Simulation summary

## InGaZnO4:Ce (R3m, 11.1% substitution on the Zn site, [Ce] = 1.4×10²¹ cm⁻³), crystalline, Ga and Zn in distinct layers, ordered neutral dopants, lattice constants fixed at pristine r2SCAN values, SOC neglected
HSE06 on r2SCAN geometries results
remark: not checked against measurements
calculated mean energy of the majority-spin Ce f level in the gap (above the valence band edge): 2.81 eV
calculated bottom of the majority-spin Ce f level in the gap (above the valence band edge): 2.80 eV
calculated top of the majority-spin Ce f level in the gap (above the valence band edge): 2.81 eV
filling of the majority-spin Ce f level in the gap: 100 %
share on Ce of the majority-spin Ce f level in the gap: 98 %